DFT results

crystal & symmetry & system & method & result \\
\hline
Pb2Bi2O4Te & I4/mmm & orbitals: Bi O Pb Te & r²SCAN+rVV10 & monolayer VBM Pb(p) fraction 0.00 %; monolayer VBM Te(s) fraction 0.00 %; monolayer VBM Te(p) fraction 98 %; proportion of bismuth s states at the bottom of the conduction band of a free-standing single layer 1 %; monolayer CBM Bi(p) fraction 65 %; proportion of oxygen s states at the bottom of the conduction band of a free-standing single layer 10 % \\
Pb2Bi2O4Se & #139 & orbitals: Bi O Pb Se & r²SCAN+rVV10 & monolayer VBM Pb(p) fraction 0.00 %; monolayer VBM Se(s) fraction 0.00 %; monolayer VBM Se(p) fraction 98 %; proportion of bismuth s states at the bottom of the conduction band of a free-standing single layer 4 %; monolayer CBM Bi(p) fraction 65 %; proportion of oxygen s states at the bottom of the conduction band of a free-standing single layer 10 % \\